Calculated properties

With PET-OMat-S (machine-learned potential), we obtain for Ga3Al2As3Sb2 (R3m) (remark: without LO-TO splitting) a highest optical phonon frequency at Γ of 351 cm^-1.
With PBE, we obtain for a Br atom occupying a Cl lattice site (BrCl) in cesium silver antimony chloride (I4/mmm, tetragonal) (1-in-18 replacement) (remark: doubtful: it includes the strain energy of another functional's geometry) a ΔE_sub of 0.29 eV.